Sr2NiIrO6 in Fm-3m by r²SCAN+U => largest local moment 1.73 μB, net magnetization 0.00 T, energy advantage of parallel spin alignment over the best alternative arrangement -6 meV per magnetic atom
Sr2CoPdO4 in #139 by hybrid DFT (HSE06) => computed VBM–CBM gap 2.54 eV
Cu4BeO5 in #119 by r²SCAN+U => energy of the lowest non-altermagnetic order relative to the lowest altermagnetic order -1.9 meV per magnetic atom
W3Mo4Co in Im-3m by DFT (r2SCAN) => compression modulus 276 GPa
YBeO2F in #62 by DFT (r2SCAN) => computed direct band gap 5.61 eV
Mn4Ir2H11 in P1 by DFT (r2SCAN) => compression modulus 71 GPa
Re6MnB3 in P63mc by DFT (r2SCAN) => compression modulus 339 GPa
fluorite-type YH2 by DFT (r2SCAN) => compression modulus 85 GPa; vs measured: bulk modulus 86.4 GPa